DFT results

Compound	Space group	Functional	Remark	top zone-centre optical mode [cm^-1]
monoclinic BaPAs	P21/m	DFT-PBEsol	without LO-TO splitting	366